Calculated properties

Formula; System; Method; Remark; M_rms·V_cell for dopant scattering of electrons (q = 0.66 Å⁻¹, states 0.12 eV from Ec) [eV Å³]
anatase TiO2:Hf (I41/amd) with Hf_Ti on 3.12% of Ti sites, 9.1×10²⁰ cm⁻³; periodic dopants in charge state q = 0, undoped lattice parameters from r2SCAN, w/o SOC; DFT-r2SCAN; not checked against measurements; 39
anatase TiO2:Ta (I41/amd) with Ta_Ti on 1.56% of Ti sites, 4.6×10²⁰ cm⁻³; periodic dopants in charge state q = 0, undoped lattice parameters from r2SCAN, w/o SOC; LAK on r2SCAN geometries; not checked against measurements; 5